Simulation summary

| formula | system | theory | remark | result |
|---|---|---|---|---|
| single H2O molecule on suspended graphene with a one-ring hexavacancy whose 6 edge carbons are substituted by nitrogen | in the physisorbed state | r2SCAN+rVV10 | - | out-of-plane distance of the mass center from the middle plane of the sheet 1.57 Å; lateral center-of-mass offset from the defect center 0.01 Å; angle between the line from the molecule's O to the mean of its H and the normal that points away from the sheet 180 degrees; Bader charge of the molecule -0.02 e; nearest H–N distance (H in the molecule, N in the sheet) 2.30 Å; longest O-H bond length in the molecule 0.971 Å |
| one molecule of H2S on a suspended monolayer h-BN membrane lacking one nitrogen atom and the three atoms bonded to it (all 6 pore-rim atoms replaced by oxygen) | transition-state structure for through-plane transport | r2SCAN+rVV10 | - | out-of-plane distance of the mass center from the middle plane of the sheet 0.19 Å; lateral center-of-mass offset from the defect center 0.16 Å; acute angle between the line from the molecule's S to the mean of its H and the sheet's normal 16 degrees; Bader charge of the molecule 0.02 e; nearest S–O distance (S in the molecule, O in the sheet) 2.67 Å; nearest H–O distance (H in the molecule, O in the sheet) 2.06 Å |
| one H2 molecule on free-standing monolayer 1H-MoS2 with two S vacancies, one in each face and as close as they can be | in the physisorbed state | r2SCAN+rVV10 | the molecule can also react with the sheet | out-of-plane distance of the mass center from the middle plane of the sheet 3.82 Å; lateral center-of-mass offset from the defect center 0.10 Å; acute angle between the molecule's axis and the sheet's normal 36 degrees; Bader charge of the molecule -0.01 e; nearest H–Mo distance (H in the molecule, Mo in the sheet) 3.83 Å; nearest H–S distance (H in the molecule, S in the sheet) 3.53 Å |
| one H2 molecule on free-standing monolayer 1H-WS2 with two S vacancies, one in each face and as close as they can be | in the physisorbed state | r2SCAN+rVV10 | the molecule can also react with the sheet | out-of-plane distance of the mass center from the middle plane of the sheet 3.82 Å; lateral center-of-mass offset from the defect center 0.10 Å; acute angle between the molecule's axis and the sheet's normal 30 degrees; Bader charge of the molecule -0.01 e; nearest H–W distance (H in the molecule, W in the sheet) 3.83 Å; nearest H–S distance (H in the molecule, S in the sheet) 3.55 Å |
| one molecule of H2 on a pristine free-standing double layer of hexagonal SiO2 | in its well within the opening | r2SCAN+rVV10 | - | out-of-plane distance of the mass center from the middle plane of the sheet 0.03 Å; acute angle between the molecule's axis and the sheet's normal 1 degrees; Bader charge of the molecule 0.00 e; nearest H–O distance (H in the molecule, O in the sheet) 3.07 Å; nearest H–Si distance (H in the molecule, Si in the sheet) 3.26 Å; H-H bond length in the molecule 0.745 Å |
| one H2O molecule on free-standing pristine monolayer InSe | in its well within the opening | r2SCAN+rVV10 | an electronic state is unsure | out-of-plane distance of the mass center from the middle plane of the sheet 0.01 Å; acute angle between the line from the molecule's O to the mean of its H and the sheet's normal 88 degrees; Bader charge of the molecule -0.18 e; nearest H–Se distance (H in the molecule, Se in the sheet) 2.29 Å; nearest O–In distance (O in the molecule, In in the sheet) 2.77 Å; nearest H–In distance (H in the molecule, In in the sheet) 2.44 Å |
| one H2 molecule on free-standing pristine monolayer 1H-TaS2 | in the physisorbed state | rev-vdW-DF2 | the molecule can also react with the sheet | out-of-plane distance of the mass center from the middle plane of the sheet 4.60 Å; acute angle between the molecule's axis and the sheet's normal 66 degrees; Bader charge of the molecule 0.00 e; nearest H–S distance (H in the molecule, S in the sheet) 3.27 Å; H-H bond length in the molecule 0.753 Å; greatest distance by which a membrane atom is displaced 0.01 Å |